| Compound | Symmetry | Method | Modulus of rigidity (G) [GPa] | E [GPa] | Poisson's ratio ν | ρ [g/cm3] | K [GPa] | A_U | experiment |
|---|---|---|---|---|---|---|---|---|---|
| Mg3Au3Ga2 | C2/m | r²SCAN | 20.3 | 56.3 | 0.38 | 9.45 | 81.1 | 1.8 | - |
| La3Pt2B2N3 | I4/mmm | r²SCAN | 83.8 | 215 | 0.28 | 9.44 | 167 | 0.48 | - |
| CrB-type nickel monoboride | - | r²SCAN | 121 | 317 | 0.31 | 7.31 | 276 | 0.28 | density = 7.13 g/cm³ (CrB type) |
| Ba2V2Te2O11 | P2_1/m | r²SCAN | 23.5 | 60.1 | 0.28 | 4.83 | 44.9 | 0.57 | - |
| Ba2CuZn | P63/mmc | r2SCAN+rVV10 | 4.6 | 12.4 | 0.36 | 4.62 | 12.4 | 1.1 | - |
| Y3Pd2 | R-3 | r²SCAN | 9.2 | 26.4 | 0.44 | 6.49 | 70.9 | 7.4 | - |
| Sc2MgPt2 | Immm | r²SCAN | 40.8 | 110 | 0.35 | 8.90 | 119 | 1.1 | - |
| Sn3Te2Se | C2/c | r2SCAN+rVV10 | 29.2 | 72.8 | 0.25 | 6.36 | 48.2 | 2.8 | - |
| CoPtAl2 | Fm-3m | r²SCAN | 90.2 | 232 | 0.29 | 9.70 | 183 | 0.72 | - |
| HfTi5In4 | P4/mmm | r²SCAN | 62.6 | 156 | 0.24 | 7.49 | 101 | 0.60 | - |
| MgFe(SeO4)2 | I-4m2 | r2SCAN+U | 33.8 | 90.6 | 0.34 | 4.34 | 85.1 | 1.3 | - |
| Y8Se3S4 | C2/m | r²SCAN | 41.8 | 107 | 0.28 | 5.07 | 82.6 | 1.7 | - |
| Ag2HgSiTe2Se2 | C2 | r2SCAN+rVV10 | 12.0 | 32.2 | 0.35 | 6.44 | 34.1 | 0.92 | - |
| LaCu3 | Pnma | r²SCAN | 22.4 | 61.7 | 0.38 | 7.80 | 85.6 | 0.43 | - |
| Zr3Co2Rh | P4/mmm | r²SCAN | 58.3 | 155 | 0.33 | 8.08 | 148 | 0.03 | - |
| Li23Sr6 | Fm-3m | r²SCAN | 6.4 | 16.6 | 0.29 | 1.37 | 13.3 | 0.42 | - |